Computed values

optPBE-vdW predicts that Ge4 Ni2 Pt1 (No. 166) (ε_biax = +2.4% in the (0001) plane, all other strains zero) has a density of states within about 0.2 eV of the Fermi level of 0.396 states/eV per atom, an energy relative to the unstrained cell of 13.61 meV/atom and a mean in-plane stress, positive in tension of 5.458 GPa. r²SCAN0 gives Al1 O3 Si1 (No. 162) a calculated smallest direct gap of 8.335 eV. SOGGA gives Ag1 Cu4 In2 Ni5 (No. 8) a density of states within about 0.4 eV of the Fermi level of 0.560 states/eV per atom. r2SCAN predicts that Mg3La3CoPd2 (P-62m) has a volume of 23.3 Å³/atom.